Calculated properties

DFT (LDA) gives cubic HfMnF6 (Fm-3m) (all spins aligned parallel) a magnetic moment per atom of 0.62 μB per atom.
DFT-PBEsol gives Fe2Co5Ni (I4/mmm) (-1% uniaxial strain along [001]) a lattice constant a of 4.948 Å, a cell length c of 6.891 Å, a mass density of 9.156 g/cm³, a mean NN distance of 2.455 Å, a minimum first-shell distance around Fe of 2.455 Å and a maximum first-shell Fe–neighbour separation r_max of 2.474 Å.
DFT (r2SCAN) predicts that monoclinic SnMn16Ge (C2/m) (+3.6% uniaxial deformation along [010]) has a maximum first-shell Ge–neighbour separation r_max of 2.652 Å and an average lateral strain of -1.167 %.
DFT (r2SCAN) gives tetragonal CdMgLi2Sb2 (P-4m2) an elastic stiffness c13 of 26.34 GPa, an elastic stiffness c33 of 70.60 GPa, an elastic stiffness c44 of 31.47 GPa, a ν_H of 0.227, a polycrystalline longitudinal sound velocity of 4.191 km/s and a speed of sound (shear waves, polycrystal) of 2.489 km/s.